DFT (LDA) gives AlB₂N₃ [R32] (at 1 GPa) a calculated band gap of 2.08 eV.
DFT-PBEsol predicts that Fe₃Zn [Pm3̄m] has a calculated band gap of 0.00 eV.